Computed values

formula; space group; system; functional; remark; result
sandwich of m-phase HfO2(010) between molybdenum (110) slabs (oxygen content raised by 5.6 atoms per nm²); -; "Hf atom (bonded to 6 O at 2.02 to 2.19 Å and 1 Mo at 3.65 Å; 2.0 Å from the defect's centre; 3.1 Å into the monoclinic HfO2(010) from the electrode's outer plane) at an O vacancy (1.9 Å into the monoclinic HfO2(010) from the electrode's outer plane) in a stack"; DFT-r2SCAN; one small model of the interface; "ground-state QTAIM charge of Hf 2.54 e; on-site electron population difference, core-hole state minus ground state, in bands within ~1 eV of E_F 0.37"
monoclinic HfO2; -; defect pair of an O monovacancy and Mg incorporated on the Hf sublattice (V_O–Mg_Hf), -2 charge state, on the oxygen site with 4 hafnium neighbors between 2.14 and 2.25 Å; DFT-r2SCAN; the vacancy's electrons may be shared out unevenly; "Bader charge of one Hf atom 3.0 Å from the defect center 2.27 e; mean QTAIM charge q(O) of 3 atoms 3.1 Å from the centre of the defect -1.33 e; Bader charge of one Hf atom 3.3 Å from the defect center 2.63 e; mean QTAIM charge q(O) of 2 atoms 3.4 Å from the centre of the defect -1.37 e; Bader charge of one O atom 4.2 Å from the defect center -1.30 e"
one Hf atom on a free-standing trigonal-prismatic (1H) MoSe2 monolayer missing one Se atom from its upper face; -; in its adsorbed configuration, reached from the upper face; r2SCAN+rVV10; -; "Q_B(Hf) 1.27 e; Hirshfeld moment on Hf 0.00 μ_B; M_tot 0 μ_B; minimum Hf–Mo separation 2.69 angstrom"
adsorbate-free β-Si3N4(0001); -; Hf atom (bonded to 4 N, and to 3 N of the surface) of intact adsorbed Hf(NMe2)4, at a coverage of 0.67/nm²; r2SCAN on r2SCAN+rVV10 geometries; "the surface is metastable, as it has a lower form; partly dissociated, with a bond stretched by over 18%; less sure, as electrons probably drifted into a level that the hole pulls down"; "atoms-in-molecules (AIM) charge on Hf with the core vacancy present and its charge counted 2.40 e; Bader electrons gained by the adsorbate upon core-hole creation (overestimates the charge transfer) 0.50"
isolated Hf atom on free-standing monolayer 1H-MoS2 with one Nb-for-Mo substitution; -; at its final position after adsorption; r2SCAN+rVV10; -; "Q_B(Hf) 1.17 e; Hirshfeld moment on Hf 1.87 μ_B; M_tot 3 μ_B; minimum Hf–S separation 2.49 angstrom; minimum Hf–Nb separation 3.26 angstrom"
monoclinic HfO2(001) between TaN(001) electrodes; -; "Hf atom (bonded to 7 O at 2.00 to 2.38 Å; 5.2 Å into the monoclinic HfO2(001) from the electrode's outer plane) in a stack"; DFT-r2SCAN; "one small model of the interface; the stack has a lower, rebuilt form"; ground-state QTAIM charge of Hf 2.73 e
ordered Hf0.5Zr0.5O2; Pc, No. 7; defect pair of N incorporated on the O sublattice and Ga incorporated on the Hf sublattice (N_O–Ga_Hf), polar orthorhombic phase, Hf and Zr in alternate (001) planes, charge -2, on the O site with 2 Hf at 2.12 to 2.24 Å and 2 Zr at 2.15 to 2.26 Å, atom: Hf with 6 O at 2.04 to 2.30 Å and 1 N at 2.19 Å, 2.2 Å from the defect; DFT-r2SCAN; -; "Hf Bader charge q (ground state) 2.63 e; change in Hf Bader charge relative to the perfect crystal -0.04 e"
low-cristobalite SiO2(101) with surface fluorine at an areal density of 4.9 nm⁻²; -; Hf atom (bonded to 4 Cl, and to F of the surface) of intact adsorbed HfCl4, at a coverage of 0.61/nm²; r2SCAN on r2SCAN+rVV10 geometries; -; "ground-state QTAIM charge of Hf 2.35 e; atoms-in-molecules (AIM) charge on Hf with the core vacancy present and its charge counted 2.35 e; Bader electrons gained by the adsorbate upon core-hole creation (overestimates the charge transfer) 0.05"
a-HfO2 between platinum (111) contacts; -; "Hf atom (bonded to 4 O at 1.94 to 2.14 Å and 1 Pt at 2.63 Å; 2.3 Å into the amorphous HfO2 from the electrode's outer plane) in a stack"; DFT-r2SCAN; "one small model of the interface; the stack has a lower, rebuilt form"; "ground-state QTAIM charge of Hf 2.53 e; on-site electron population difference, core-hole state minus ground state, in bands within ~1 eV of E_F 0.09"
amorphous W2N with one added Hf atom; -; geometry-optimized from the largest cavities, site average; DFT-r2SCAN; a learned potential made the glass; "Bader charge of Hf at the saddle point of the lowest-barrier hop 1.97 e; V_Bader(Hf) at the lowest-barrier saddle point 12.9 Å^3; on-site magnetic moment of hafnium at the saddle point of the lowest-activation-energy hop 0.0 μ_B; first-neighbor distance of Hf at the saddle of the hop with the lowest activation energy 2.04 angstrom"
a-Al2O3 functionalized with OH at 7.2 groups/nm²; -; "Hf atom (in Cl3Hf; bonded to 3 Cl, and to 3 O of the surface) of the adsorbed product of the step O-H* + HfCl4 → O-HfCl3* + HCl, at a coverage of 0.90/nm²"; r2SCAN on r2SCAN+rVV10 geometries; "one small patch, and a learned potential made the glass; the surface is metastable, as it has a lower form; the product may have lower forms"; "ground-state QTAIM charge of Hf 2.53 e; atoms-in-molecules (AIM) charge on Hf with the core vacancy present and its charge counted 2.58 e; Bader electrons gained by the adsorbate upon core-hole creation (overestimates the charge transfer) 0.44"
bare Si(100) in the p(2×2) buckled-dimer reconstruction; -; "Hf atom (in C9H17HfN2; bonded to 2 N and 5 C, and to 2 Si of the surface) of the adsorbed product of the step HfCp(NMe2)3 → Hf(C5H5)(NMe2)2* + NMe2*, at a coverage of 0.85/nm²"; r2SCAN on r2SCAN+rVV10 geometries; "the product may have lower forms; less sure, as electrons probably drifted into a level that the hole pulls down"; "atoms-in-molecules (AIM) charge on Hf with the core vacancy present and its charge counted 1.76 e; Bader electrons gained by the adsorbate upon core-hole creation (overestimates the charge transfer) 0.68"
clean (-111) face of ZrO2 in the monoclinic phase; -; Hf atom (bonded to 4 N, and to 2 O of the surface) of intact adsorbed Hf(NEtMe)4, at a coverage of 0.75/nm²; r2SCAN on r2SCAN+rVV10 geometries; -; "ground-state QTAIM charge of Hf 2.48 e; atoms-in-molecules (AIM) charge on Hf with the core vacancy present and its charge counted 2.51 e; Bader electrons gained by the adsorbate upon core-hole creation (overestimates the charge transfer) 0.28"
(110) surface of molybdenum with a 2×1 superstructure of oxygen in threefold hollows at half-monolayer coverage; -; "Hf atom (in C6H18HfN3; bonded to 3 N, and to 2 O of the surface) of reacted Hf(NMe2)4 (split into C6H18HfN3 (on Mo and O) and C2H6N (on Mo)), at a coverage of 0.89/nm²"; r2SCAN on r2SCAN+rVV10 geometries; other products may be lower; "ground-state QTAIM charge of Hf 2.39 e; atoms-in-molecules (AIM) charge on Hf with the core vacancy present and its charge counted 2.32 e; Bader electrons gained by the adsorbate upon core-hole creation (overestimates the charge transfer) 0.79"
clean (110)-oriented RuAl surface; -; Hf atom (bonded to 4 I, and to 2 Ru and 2 Al of the surface) of intact adsorbed HfI4, at a coverage of 1.00/nm²; r2SCAN on r2SCAN+rVV10 geometries; partly dissociated, with a bond stretched by over 18%; "ground-state QTAIM charge of Hf 1.51 e; atoms-in-molecules (AIM) charge on Hf with the core vacancy present and its charge counted 1.05 e; Bader electrons gained by the adsorbate upon core-hole creation (overestimates the charge transfer) 1.28"